Q: What does BEEF-vdW give for the Pb(Sb) defect in Sr4SbTe3 (space group Pm-3m) (1-in-4 replacement)?
A: The density of states within about 0.4 eV of the Fermi energy is 0.501 states/eV per atom.

Task: estimate the PBEsol result for the neutral V(Rh) defect in RhCu4 (space group I4/m) (periodic cell with 30 atoms).
Answer: density of states within about 0.4 eV of the Fermi energy 0.572 states/eV per atom

Q: What does GAM give for Ag5Cu2 (space group R-3m)?
A: The density of states within about 0.4 eV of the Fermi energy is 0.279 states/eV per atom.

Task: estimate the HSE06 result for Ta5TiFe2 (space group P-4m2).
Answer: density of states within about 0.4 eV of the Fermi energy 0.618 states/eV per atom

Task: estimate the MS-B86bl result for the C(Si) defect in 1T-SiTe2 (1-in-9 replacement).
Answer: density of states within about 0.4 eV of the Fermi energy 0.426 states/eV per atom

Task: estimate the r2SCAN+rVV10 result for the Fe(Cu) defect (site 1 of 2) in Cu (space group C2/m) (1-in-27 replacement).
Answer: density of states within about 0.4 eV of the Fermi energy 0.337 states/eV per atom, spin polarisation near the Fermi level -19.33 %, total magnetization of the cell 2.84 Bohr magnetons and highest spin moment of any atom 2.984 Bohr magnetons

Task: estimate the PBEsol result for a neutral Sn-on-Zn antisite in Ca2ZnSn (space group P4/mmm) (32-atom cell).
Answer: density of states within about 0.4 eV of the Fermi energy 0.442 states/eV per atom

Task: estimate the r2SCAN result for ZrNiGe (space group Pnma).
Answer: density of states within about 0.4 eV of the Fermi energy 0.431 states/eV per atom

Q: What does MVS give for Pt3Pd3Ge2Si (space group P-6)?
A: The density of states within about 0.4 eV of the Fermi energy is 0.213 states/eV per atom.

Q: What does r2SCAN give for the Mg(Ti) defect (14-fold site) in Ti2Ni (space group Fd-3m) (1-in-16 replacement)?
A: The density of states within about 0.4 eV of the Fermi energy is 1.141 states/eV per atom.

Q: What does r2SCAN give for anti-NiAs-type NbN?
A: The density of states within about 0.4 eV of the Fermi energy is 0.193 states/eV per atom.

Task: estimate the r2SCAN result for the Cl(S) defect in Y2SiS (space group I41/amd) (doped with 25% chlorine).
Answer: density of states within about 0.4 eV of the Fermi energy 0.176 states/eV per atom